Computed values

With HSE06+D3, we obtain for BiNO2F6 in Cmmm (at a pressure of 1.5 GPa) a theoretical band gap of 5.20 eV.

Calculations on Mn3CoRu5Bi3 in Imm2 with HSE06 hybrid DFT yield a volume of 15.7 Å³ per atom.

Calculations on SrLaAg2Si2 in P-3m1 with HSE06 hybrid DFT yield a lowest optical phonon at the zone centre (negative if imaginary) of 80.17 cm⁻¹.

With DFT (PBEsol), we obtain for Ta2MoCN2 in Ama2 (remark: without LO-TO splitting) a highest zone-center phonon of 750 cm⁻¹.

With PET-OMat-S (machine-learned potential), we obtain for TaPt2Ni in I-4m2 an elastic constant C44 of 119.0 GPa, a Poisson's ratio (Hill average) of 0.336, a longitudinal speed of sound in a polycrystal of 4.557 km/s, a transverse speed of sound in a polycrystal of 2.267 km/s and an elastic Debye temperature of 308.3 K.

With DFT (PBEsol), we obtain for BaHfS3 in C2/m a formation energy of -1.87 eV per atom.

With r2SCAN meta-GGA, we obtain for Pb3SiO6 in R-3 an electron effective mass of 3.77 electron masses.

Calculations on MgVSn in P4/nmm (at a pressure of 4 GPa) with HSE12s+SOC yield a density of states within about 0.2 eV of the Fermi level of 0.383 states/eV per atom.

With DFT-LDA, we obtain for Ti6Nb3NiPd2 in Cmmm a density of states within about 0.4 eV of the Fermi level of 1.060 states/eV per atom.

With r2SCAN meta-GGA, we obtain for InAl3P3Sb in P3m1 a lattice constant a of 4.057 Å, a lattice constant c of 13.40 Å, a density of 3.568 g/cm³ and a mean distance to the nearest neighbour of 2.436 Å.

With r2SCAN meta-GGA, we obtain for Hf2ZrTiO8 in Cmm2 (-2.4% (001) biaxial strain) a volume of 11.7 Å³ per atom.

With AM05, we obtain for TaWMo4 in Cmmm a density of states within about 0.2 eV of the Fermi level of 0.485 states/eV per atom.